First-principles data

According to r2SCAN+U, V10SrO15 (space group Cmce) has a vib. free energy (50 K) of 69 meV per atom, a vib. free energy (100 K) of 68 meV per atom, a vib. free energy (200 K) of 61 meV per atom, a vib. free energy (298 K) of 47 meV per atom, a vib. free energy (600 K) of -31 meV per atom and a vib. free energy (1000 K) of -190 meV per atom.